Simulation summary

[DFT-r2SCAN] intermetallic TaPt₂ (space group I4/mmm, No. 139): density of states within about 0.4 eV of the Fermi level = 0.364 states/eV per atom
[DFT-PBEsol] tungsten palladium nickel germanide WPdNi₂Ge₂ (space group P4mm, No. 99): density of states within about 0.4 eV of the Fermi level = 0.708 states/eV per atom